Calculated properties

formula  symmetry  case  method  remark  result
S1 Se2  P21  (001) plane strained biaxially by -1.2%  HSE06+D3  doubtful  me* 0.60 m_0
Ca4SbAsBr2  I-4m2  -  DFT (PBEsol)  -  bulk modulus B 32 GPa